Diffusion of interstitial Cu in anatase TiO2 (path: the lowest for long-range travel, charge +1) was studied in DFT-r2SCAN (remark: not checked against measurements), where its diffusion barrier at -1.5% volume change under isotropic (hydrostatic) strain equals 0.606 eV, its diffusion barrier at +1.5% volume change under isotropic (hydrostatic) strain equals 0.554 eV, its hopping barrier for (001) biaxial strain of -2% equals 0.594 eV, its hopping barrier for (001) biaxial strain of +2% equals 0.540 eV, its activation energy for migration in the most favorable orientation, uniaxially stressed along [100] to -1% strain equals 0.515 eV and its activation energy for migration in the most favorable orientation, uniaxially stressed along [100] to +1% strain equals 0.509 eV.